Pt2SSeTe2 in P3m1, (11-20) surface, 7.8 Å film by PBEsol -> mean NN distance 2.468 angstrom, slab thickness d between the centres of the outermost atoms 6.225 angstrom, shortest interatomic contact 2.280 angstrom
ordered ZnS0.6Se0.4 in Cm, Ga dopant on a Zn site (site 3 of 5), 6.67% Ga-doped by PBEsol (remark: doubtful: the moment doesn't fit the electron count, so bands are partly filled on this k-mesh) -> calculated width of the largest electronic gap close to E_F 1.097 eV, calculated gap between the highest occupied and lowest unoccupied levels 0.000 eV
ordered Ga0.6Al0.4As0.6Sb0.4 in R3m by PET-OMat-S (machine-learned potential) -> volume per atom 26.3 Å3/atom
ordered Hf0.4Zr0.6S2, Se dopant on a S site (site 2 of 5) in a sheet, 1 in every 20 substituted by r2SCAN -> electron affinity 5.20 eV
TiCrBr2Cl4, ultrathin sheet by PBE (remark: doubtful: it includes the strain energy of another functional's geometry) -> heat of formation -1.31 eV/atom
Y3SeS2 in Immm by r2SCAN (remark: doubtful: it includes the strain energy of another functional's geometry) -> energy relative to the composition-weighted average of YS and YSe in their Fm-3m forms 8.552 meV/atom
α-AgGaO2 in R-3m, (11-20) surface, 9.0 Å film by PBEsol+D3 -> calculated bandgap energy 0.69 eV [experimental value: bulk AgGaO2 (α, delafossite, R-3m): band gap 2.38 eV]
(110) B1 strontium oxide surface, 5.4 Å thick by PBEsol -> specific surface energy 1.42 J m-2